Calculations on an Au substitutional on Ga in zinc-blende AsGa in F4̄3m, no. 216 (charge 0, spin 1, about C3v symmetry, nucleus: As with 3 Ga at 2.43 to 2.46 Å and 1 Au at 2.53 Å, 2.53 Å from the atom with the most spin, mean of 3 alike) with DD-PBE0 on HSE06 geometries (remark: the ground state is unsure; sensitive to the k-mesh; the isotropic part lacks core polarization) yield a Fermi contact hyperfine constant of ⁷⁵As of 47.2 MHz and a b(⁷⁵As) (anisotropic hf term, A∥ = a + 2b) of 36.1 MHz.
Calculations on the cleavage of the Al–N bond by H₃PO₄ in water for the Al(OH)₂(H₂O)-NHAl(OH)₂(H₂O) cluster model of AlN (3 additional explicit water molecules, 1 M etchant, pathway in which the metal first binds the incoming group) with ωB97M-V/SMD//B3LYP-D4 (remark: this method missed its lab check; the change with temperature is unreliable; the metal has fewer neighbors than in many solids, so may react far more easily than its film; the metal may hold too few waters; ωB97M-V's barriers on metals are below measured ones; forms with a further bridge, which can be much lower, were left out) yield a log10 of the Eyring rate constant per bond (s⁻¹) at 80 °C and 1 M etchant of 4.3 and a log10 of the Eyring rate constant per bond (s⁻¹) at 160 °C and 1 M etchant of 6.0.
With DD-r2SCAN, we obtain for a vanadium substitutional on Si in 4H-CSi (lowest-energy configuration for each charge state) (remark: not checked against measurements) a minimum eigenvalue of the elastic dipole tensor P(q = -1), electron chemical potential at the VBM (positive for a defect that expands the host) of 9.0 eV, an elastic dipole P_mid (intermediate eigenvalue, positive for outward expansion of the crystal), charge -1, EF = VBM of 9.0 eV and a largest eigenvalue of the defect force-dipole tensor at charge -1, with the Fermi level at the valence band edge (positive when the defect expands the lattice) of 9.8 eV.
With r2SCAN+rVV10, we obtain for a short-circuited CoAl(110)/wurtzite AlN(0001)/CoAl(110) capacitor (8 cation planes thick, CsCl-type CoAl strained to fit the film, abrupt single-domain model, polarized from bottom to top, with one N vacancy in the outermost layer at the bottom interface, one per 42 Å², neutral cell, planes counted from the interface that the polarization points away from) (remark: not checked against measurements) a g(EF) for cation layer 1 of 0.010 per eV per cation, a g(EF) for cation layer 2 of 0.0012 per eV per cation, a g(EF) for cation layer 3 of 0.00012 per eV per cation, a g(EF) for cation layer 4 of 1.7e-05 per eV per cation, a g(EF) for cation layer 5 of 2.8e-05 per eV per cation and a g(EF) for cation layer 6 of 0.00035 per eV per cation.
Calculations on CHCHC(C)CHCH* dissociation into CHCHCCHCH* and C* on Si-terminated HfSi(210), cell axes b < c < a with rev-vdW-DF2 (remark: this method missed its lab check; the surface itself rearranges) yield an ETS − EIS, with the adsorbed reactant as initial state of 0.80 eV.
Calculations on the band of the rock of NH2 bonded to Si (3 modes per cell) at the reacting site before the step N-H* + Ru(EtCp)(dmpd) → N-Ru(EtCp)* + Hdmpd (dmpd = 2,4-dimethylpentadienyl) on β-Si3N4(0001) with 6.0 NH2 and 6.0 NH per nm² (1.5 nm² cell) with r2SCAN+rVV10 (remark: not checked against measurements) yield an IIR per cell (E ⊥ surface) of 6.5 km/mol.
With DFT (r2SCAN), we obtain for an O atom (neighbours Ga at 1.84 Å (which has 4 O), Ga at 1.85 Å (4 O), Ga at 2.14 Å (3 O); 3.83 Å from the defect) at an O vacancy holding one H (charge 0; as H on metal; the missing O was bonded to 2 Ga and 1 Zn; nearest metals Ga at 1.8 Å, Zn at 2.0 Å, Ga at 2.4 Å, Ga at 2.6 Å and Zn at 3.2 Å) in amorphous gallium-zinc oxide (2:1 Ga:Zn) (remark: a learned potential made the glass; it may ionize in a larger cell; this form is never the stable one in HSE06) a local s spin magnetization inside the PAW sphere of 0.011 electrons and a spin-up minus spin-down p occupancy of the atom's PAW sphere of 0.038 electrons.
With r2SCAN+rVV10, we obtain for the reaction H* + H* → H2(g) (recombinative desorption) at two top atoms that face each other across a trough (In-H and As-H) on otherwise unpassivated InAs(110) surface (1.57 nm² supercell) (remark: this method missed its lab check on barriers) a reaction barrier of 0.61 eV and a reverse activation barrier measured from the adsorbed final state of 1.10 eV.
With r2SCAN with HSE06 band edges, we obtain for Pt on Sc's site in cubic Sc2O3 in Ia-3 (on the 24d site with 6 O neighbours at a mean 2.12 Å) (remark: a charge may not be stable) a ZPL energy for hole capture by the -1 charge state of 2.93 eV, a Franck–Condon relaxation energy on hole trapping by the -1 charge state of 1.08 eV, a ⟨ħω⟩ (h⁺ capture, initial q = -1) of 46 meV, a lower bound on the Huang–Rhys factor S for hole capture in charge state -1 of 23.5, a classical activation barrier to radiationless hole capture at a centre of charge -1 of 0.79 eV and an emission FWHM at 300 K for hole capture in charge state -1 of 0.62 eV.
Calculations on a vanadium substitutional on Ge in hexagonal GeO₂ with hybrid DFT (HSE06) (remark: this method missed its lab check on levels) yield an emission FWHM at 300 K for hole capture in charge state 0 of 0.81 eV.
Calculations on an Au substitutional on In in zinc-blende InSb in F4̄3m, no. 216 with DD-RSH-CAM (remark: this charge state isn't settled) yield a distance between Au and its nearest neighbor Sb in the 0 charge state of 2.66 angstrom, a displacement of Au from the lattice site in charge state 0 of 0.01 angstrom, a distance between Au and its nearest neighbor Sb in the -1 charge state of 2.67 angstrom and a displacement of Au from the lattice site in charge state -1 of 0.01 angstrom.
With HSE06 ΔSCF on r2SCAN+rVV10 geometries, we obtain for an N atom (bonded to 2 H and C, and to Hf of the surface; donating an H bond to O) of intact adsorbed aniline on surface-fluorinated monoclinic HfO₂(001) bearing 7.6 bridging fluorine atoms per square nanometer (surface coverage 0.95 nm⁻²) (remark: its lab check passed, but had no case like this; one of several forms of this termination; the surface is metastable, as it has a lower form) a N 1s core ionization energy (relative to the vacuum level of the surface with no adsorbate, calibrated using one experimental peak) of 405.97 eV.
Calculations on a C atom (bonded to 3 H and Al; C-Al 1.95 Å) of intact adsorbed AlMe2(OiPr) on surface of dried amorphous SiO₂, with exposed Si atoms under strain and 1.4 free OH per square nanometre (surface coverage 0.69 nm⁻²) with HSE06 ΔSCF on r2SCAN+rVV10 geometries (remark: not checked against measurements; one small patch, and a learned potential made the glass; the surface is metastable, as it has a lower form; at best metastable, as a reacted form is lower) yield a core-level C 1s binding-energy shift (relative to C bonded to 3 H and Al in gaseous AlMe2(OiPr), 1.95 Å from its heavy neighbour) of -0.03 eV.
Calculations on the reaction Zn-O + H2S → Zn-SH + H-O of one molecule with one Zn-O bond in vitreous InGaZnO₄ (one representative 1.92 Å Zn–O bond, attacked Zn bonded to 4 O, leaving O bonded to 1 Ga, 1 Zn and 1 In at 110° and 113° to the bond) with r2SCAN+rVV10 (remark: a learned potential made the glass) yield a computed electronic gap of the cell at k = 0 before the gas molecule enters of 1.32 eV, a computed Γ-point electronic gap of the cell in the initial state (molecule in place, not yet reacted) of 0.96 eV, a computed transition-state band gap at Γ of 0.91 eV and a computed zone-centre energy gap of the cell at the product geometry of 1.31 eV.
Calculations on the gas-phase dissociation NiCl2(tmeda)⁺ → NiCl(tmeda)⁺ + Cl (tmeda: tetramethylethylenediamine) with ωB97M-V//ωB97X-D3(BJ) (remark: not checked against measurements; a ground state's spin is unsure) yield a dissociation energy D_0 of 1.32 eV.
With r2SCAN+rVV10 on r2SCAN geometries, we obtain for cleavage along a (100) plane doped with Mn at Ti sites in NTi in Fm3̄m, no. 225 (areal density of Mn 2.79 per nm² (1 every 4 planar primitive cells), neutral cell, cut across a 2.12 Å interlayer gap, mixed Ti/N termination on each face) (remark: not checked against measurements) a change in the work of rigid separation from the pure host value, per manganese atom of -0.62 eV, a maximum traction under rigid separation (estimated at the r2SCAN peak-traction opening) of 31.1 GPa and a relative change in maximum cleavage stress with respect to the pristine crystal, estimated at the separation where the r²SCAN traction peaks of -8.4 %.